Computed values

crystal, case, theory, remark, defect formation energy E^f[X^q] for q = +1 [eV], defect formation energy E^f[X^q] for q = -1 [eV]
one Cl atom replacing one O atom in a-InGaZnO4 cooled at a rate of 3 K ps⁻¹, "O site, d(Ga–O) = 1.89, 1.89, 1.92 Å in the defect-free cell, EF = E_CBM, chemical potentials from ½Cl2 and ½O2", r²SCAN, a learned potential made the glass; not checked against measurements; one site in one model; includes a lasting rearrangement of the glass, 1.30, 3.15